DFT results

acetic acid adsorbed on bare monoclinic ZrO2(-111), undissociated, 0.75 molecules/nm²
functional: RPA@PBEsol//r2SCAN+rVV10
remark: not checked against measurements; at best metastable, as a reacted form is lower in r2SCAN+rVV10
adsorption energy, defined as E(adsorbate/surface) − E(surface) − E(free adsorbate): -1.44 eV

CO2 surface species on a Mo5Si3(110) slab with silicon termination
functional: r2SCAN+rVV10//rev-vdW-DF2
remark: the same calculation in rev-vdW-DF2 missed its lab check
energy of adsorption (negative = exothermic): -0.72 eV
formation energy relative to H2O(g), CH4(g) and H2(g): 1.61 eV